compound  space group  system  method  surface energy [J/m²]
CaFe₄Al₈  I4/mmm  (110) surface plane, terminated by half a layer of CaFe₂, with 2 Al beneath  DFT (r2SCAN)  1.8